{"compound": "CaP4", "space_group": "P21/c", "method": "GGA-PBEsol", "bulk modulus [GPa]": 51}
{"compound": "MnRuRhGe", "space_group": "F-43m", "method": "HSE", "bulk modulus [GPa]": 214}
{"compound": "tetragonal W₃MoGeSi₇", "space_group": "#99", "method": "PET-MAD-S 1.6 (machine-learned potential)", "bulk modulus [GPa]": 195}
{"compound": "KInC2O6", "space_group": "R-3", "method": "SevenNet-0 (machine-learned potential)", "bulk modulus [GPa]": 41}
{"compound": "tetragonal SrAg₂GeP", "space_group": "#107", "method": "MACE-MPA-0 (machine-learned potential)", "bulk modulus [GPa]": 60}
{"compound": "V4InC2Sb", "space_group": "P-6m2", "method": "GGA-PBEsol", "bulk modulus [GPa]": 148}
{"compound": "cubic Mg-Zr-Ir-Al compound MgZrIrAl", "space_group": "#216", "method": "PET-MAD-S 1.6 (machine-learned potential)", "bulk modulus [GPa]": 133}
{"compound": "orthorhombic Hf₂ZrCo₃Ni₃Ga₃", "space_group": "#44", "method": "PET-OMat-S (machine-learned potential)", "bulk modulus [GPa]": 155}
{"compound": "tetragonal W-Ru-Al compound W₂Ru₃Al", "space_group": "#123", "method": "HSE", "bulk modulus [GPa]": 295}
{"compound": "Ga2AlN2As", "space_group": "Cm", "method": "PET-OMAD-S (machine-learned potential)", "bulk modulus [GPa]": 129}
{"compound": "trigonal Cd₂Hg₄STe₅", "space_group": "#156", "method": "SOGGA", "bulk modulus [GPa]": 45}
{"compound": "tetragonal SrYNO", "space_group": "#123", "method": "GGA-PBEsol", "bulk modulus [GPa]": 129}